Calculated properties

## NiSi<sub>2</sub> [Fm-3m, #225], migration of the Mn interstitial
PBEsol on r²SCAN geometries results
remark: not checked against measurements
migration barrier (in all three dimensions): 3.86 eV
solution energy at the highest saddle (against bulk Mn): 3.84 eV

## IrAl [Pm-3m, #221], Ag diffusing by the vacancy mechanism, Al-site substitutional–vacancy pair, vacancy also on the Al site
r²SCAN results
remark: not checked against measurements; the ideal crystal is unstable in this method; activation energies built on it missed their lab check
migration barrier (in all three dimensions): 2.63 eV
top of the highest hop in which the guest moves (above the lowest guest-vacancy pair): 2.63 eV

## W [Pm-3n, #223], Nb diffusing by the vacancy mechanism, W-site substitutional–vacancy pair, vacancy also on the W site
optB86b-vdW on r²SCAN geometries results
remark: not checked against measurements
migration barrier (along [100]): 2.98 eV
upper bound on the migration barrier (in all three dimensions): 3.17 eV
top of the highest hop in which the guest moves (above the lowest guest-vacancy pair): 0.87 eV
solute-vacancy binding energy (positive if they attract): 0.12 eV

## TiSi2 [Cmcm], Mo migration by the interstitial mechanism, axes a < c < b
r²SCAN results
remark: not checked against measurements
migration barrier (along [100]): 2.13 eV
migration barrier (within the (010) plane): 2.20 eV
upper bound on the migration barrier (in all three dimensions): 3.43 eV
solution energy at the highest saddle (against bulk Mo): 5.84 eV

## TaN [P-62m, #189], migration of the Ag interstitial
optB86b-vdW on r²SCAN geometries results
remark: not checked against measurements
migration barrier (within the (001) plane): 2.83 eV
migration barrier (in all three dimensions): 2.90 eV
energy of the true interstitial above the lowest form, where it takes a host atom's site: 0.66 eV
migration barrier as a true interstitial, never resting on a host atom's site: 2.23 eV